DFT results

[r2SCAN-L] Mg2La (space group P63/mmc): density of states within about 0.4 eV of the Fermi energy = 1.063 states/eV per atom
[GGA-PBEsol] Mg5Sc6Al (space group Cmmm), substitutional Zn impurity at the Mg site (Zn(Mg)) (next to 6 Mg and 8 Sc), sublattice concentration 1/15: density of states within about 0.4 eV of the Fermi energy = 0.965 states/eV per atom
[GGA-PBEsol] RuZn6 (space group Fm-3m), substitutional In impurity at the Zn site (In(Zn)), sublattice concentration 1/24: density of states within about 0.4 eV of the Fermi energy = 0.367 states/eV per atom
[HISS] Ta2VMoC2 (space group P3m1), substitutional Zr impurity at the vanadium site (Zr(V)), sublattice concentration 1/4 (remark: doubtful: the average over energy may be far from the value at the Fermi level itself, and can even change the other way): density of states within about 0.4 eV of the Fermi energy = 0.289 states/eV per atom
[r²SCAN] Sc4PdNi2Cu (space group R-3m), Cd substituting for Pd, 1 in 4: density of states within about 0.4 eV of the Fermi energy = 0.664 states/eV per atom
[HSE] Mg4Sc5Au (space group P4/mmm), substitutional Ag impurity at the Mg site (Ag(Mg)) (8-fold site), sublattice concentration 1/16: density of states within about 0.4 eV of the Fermi energy = 0.648 states/eV per atom
[r²SCAN] ordered ReO3-type FeZrF6, neutral Fe monovacancy (V(Fe)), 32 atoms per supercell (remark: doubtful: the run may have ended in a false, metastable or unconverged electronic or spin state): density of states within about 0.4 eV of the Fermi energy = 0.278 states/eV per atom
[LDA] L10 AuCu (space group P4/mmm), substitutional Si impurity at the Au site (Si(Au)), sublattice concentration 1/16: density of states within about 0.4 eV of the Fermi energy = 0.294 states/eV per atom
[r2SCAN+SOC] Hf4NbC2N3 (space group Cm), neutral Hf monovacancy (V(Hf)) (site 2 of 4), 30 atoms per supercell: density of states within about 0.4 eV of the Fermi energy = 0.225 states/eV per atom
[GGA-PBEsol] La2Mn3RhP4 (space group P-4m2), substitutional vanadium impurity at the Mn site (site 3 of 3), sublattice concentration 1/9: density of states within about 0.4 eV of the Fermi energy = 0.783 states/eV per atom
[HSE] NbPtAg3Pd (space group Pm): density of states within about 0.4 eV of the Fermi energy = 0.492 states/eV per atom, enthalpy of mixing ΔH_mix from the Cmmm end members NbPtPd4 and NbPtAg4 = -23.36 meV atom⁻¹
[GGA-PBEsol] Ag2HgSnSe2Te2 (space group Fmm2), substitutional In impurity at the Sn site (In(Sn)), sublattice concentration 1/4: density of states within about 0.4 eV of the Fermi energy = 0.250 states/eV per atom